Computed values

vdW-DF predicts that RhPt₃ (#221) has an average volume per atom of 16 Å³ per atom. HSE06 gives Sc4BiSb3Se4 (I4mm) an average volume per atom of 24 Å³ per atom.